r²SCAN predicts that LiNiH3 [Pm-3m] has a D_calc of 3.43 g/cc, a cohesive energy Ec of 2.93 eV atom⁻¹ and an electronic density of states at the Fermi level N(EF) of 0.139 per eV per atom.
r²SCAN+rVV10 gives I₂SeSr₂ [P-3m1, no. 164] a D_calc of 4.37 g/cc and a cohesive energy Ec of 4.00 eV atom⁻¹.
PBE gives Ce2Mo2C3 [C2/m] a D_calc of 7.91 g/cc, an energy relative to competing phases of -50 meV atom⁻¹, a cohesive energy Ec of 6.72 eV atom⁻¹ and an electronic density of states at the Fermi level N(EF) of 0.78 per eV per atom.
PBE predicts that AlLi₅Si₂ [P-4m2, no. 115] has a D_calc of 1.71 g/cc and a cohesive energy Ec of 2.84 eV atom⁻¹.
r²SCAN+U predicts that Sr2MnSbO6 [I4/m] has a D_calc of 5.95 g/cc and an energy relative to competing phases of -23 meV atom⁻¹.
r²SCAN gives Co₃FeS₈ [R-3, no. 148] a D_calc of 4.40 g/cc, an energy relative to competing phases of 429 meV atom⁻¹, a cohesive energy Ec of 3.59 eV atom⁻¹ and an electronic density of states at the Fermi level N(EF) of 0.09 per eV per atom.
r²SCAN predicts that Fe₂PV [I4/mmm, no. 139] has a D_calc of 7.39 g/cc, an energy relative to competing phases of 335 meV atom⁻¹, a cohesive energy Ec of 4.54 eV atom⁻¹ and an electronic density of states at the Fermi level N(EF) of 0.42 per eV per atom.
r²SCAN gives Ca₅Ir₃N₈Sr₂ [P4mm, no. 99] a D_calc of 5.93 g/cc, an energy relative to competing phases of 35 meV atom⁻¹, a cohesive energy Ec of 4.81 eV atom⁻¹ and an electronic density of states at the Fermi level N(EF) of 0.35 per eV per atom.
PBE gives hafnium selenite (Hf(SeO₃)₂) [P2₁/c, no. 14] a D_calc of 3.98 g/cc, an energy relative to competing phases of -73 meV atom⁻¹ and a cohesive energy Ec of 5.06 eV atom⁻¹.
r²SCAN gives lithium magnesium germanate (Li₂MgGeO₄) [Pc, no. 7] a D_calc of 3.35 g/cc, an energy relative to competing phases of -15 meV atom⁻¹ and a cohesive energy Ec of 4.87 eV atom⁻¹.
r²SCAN predicts that CCaO₆S [C2/c, no. 15] has a D_calc of 2.19 g/cc and a cohesive energy Ec of 5.28 eV atom⁻¹.
r²SCAN+D4 gives C₃Cl₄S₂ [Pc, no. 7] a D_calc of 1.97 g/cc and an energy relative to competing phases of 146 meV atom⁻¹.
r²SCAN gives O₆SiTi₂ [P4₂/mnm, no. 136] a D_calc of 4.27 g/cc and a cohesive energy Ec of 6.58 eV atom⁻¹.
r²SCAN gives Ga₂SrTe₄ [I422, no. 97] a D_calc of 5.22 g/cc, an energy relative to competing phases of 12 meV atom⁻¹ and a cohesive energy Ec of 3.24 eV atom⁻¹.
r²SCAN predicts that Nb₆S₈Tl [P-6, no. 174] has a D_calc of 6.11 g/cc, an energy relative to competing phases of -26 meV atom⁻¹, a cohesive energy Ec of 5.53 eV atom⁻¹ and an electronic density of states at the Fermi level N(EF) of 0.20 per eV per atom.
r²SCAN gives LuO₃Y [R3c, no. 161] a D_calc of 7.38 g/cc, an energy relative to competing phases of 45 meV atom⁻¹ and a cohesive energy Ec of 7.22 eV atom⁻¹.
r²SCAN+U predicts that CrF₆In [Imma, no. 74] has a D_calc of 3.09 g/cc and an energy relative to competing phases of 26 meV atom⁻¹.
r²SCAN predicts that B₃H₃K [Fm-3m, no. 225] has a D_calc of 1.46 g/cc and a cohesive energy Ec of 4.13 eV atom⁻¹.
r²SCAN+rVV10 predicts that orthorhombic As₂BaZn₂ has a D_calc of 6.09 g/cc, an energy relative to competing phases of -121 meV atom⁻¹ and a cohesive energy Ec of 3.19 eV atom⁻¹.
r²SCAN+U gives Rb2CuNiF6 [P4/mbm] a D_calc of 4.92 g/cc.
PBE gives KAs [P212121] a D_calc of 2.90 g/cc, an energy relative to competing phases of -23 meV atom⁻¹ and a cohesive energy Ec of 2.38 eV atom⁻¹.
r²SCAN predicts that GdPt₆Tl [Fm-3m, no. 225] has a D_calc of 18.56 g/cc, an energy relative to competing phases of 100 meV atom⁻¹, a cohesive energy Ec of 5.52 eV atom⁻¹ and an electronic density of states at the Fermi level N(EF) of 0.77 per eV per atom.
r²SCAN gives AlKO₄Si [I-4, no. 82] a D_calc of 2.44 g/cc, an energy relative to competing phases of 19 meV atom⁻¹ and a cohesive energy Ec of 5.93 eV atom⁻¹. Experimentally, AlKO4Si (kalsilite, P63) has a density of 2.61 g/cm³.
r²SCAN predicts that NpCm2O5 [R-3m] has a D_calc of 11.73 g/cc, an energy relative to competing phases of 9 meV atom⁻¹ and a cohesive energy Ec of 6.83 eV atom⁻¹.
r²SCAN+rVV10 predicts that manganese tribromide (MnBr₃) [R3, no. 146] has a D_calc of 4.51 g/cc and a cohesive energy Ec of 2.90 eV atom⁻¹.
PBE gives BaBi₂F₈ [P1, no. 1] a D_calc of 6.58 g/cc and a cohesive energy Ec of 4.28 eV atom⁻¹.
r²SCAN predicts that LaO₆PaRa₂ [R-3, no. 148] has a D_calc of 8.23 g/cc, an energy relative to competing phases of -79 meV atom⁻¹ and a cohesive energy Ec of 6.54 eV atom⁻¹.
r²SCAN predicts that CrH₄Ti [I4₁/amd, no. 141] has a D_calc of 4.19 g/cc, an energy relative to competing phases of 6 meV atom⁻¹, a cohesive energy Ec of 3.19 eV atom⁻¹ and an electronic density of states at the Fermi level N(EF) of 0.27 per eV per atom.
r²SCAN predicts that BGeLiO₄ [I-4, no. 82] has a D_calc of 3.67 g/cc and a cohesive energy Ec of 5.55 eV atom⁻¹.
r²SCAN+U predicts that Rb2CeF6 [Fm-3m] has a D_calc of 3.84 g/cc and an energy relative to competing phases of 137 meV atom⁻¹.
r²SCAN gives Mg₂N₂Zn [C2/c, no. 15] a D_calc of 4.06 g/cc, an energy relative to competing phases of 30 meV atom⁻¹ and a cohesive energy Ec of 3.49 eV atom⁻¹.
r²SCAN gives FeInMgS₄ [P3m1, no. 156] a D_calc of 3.39 g/cc, an energy relative to competing phases of 63 meV atom⁻¹ and a cohesive energy Ec of 3.83 eV atom⁻¹.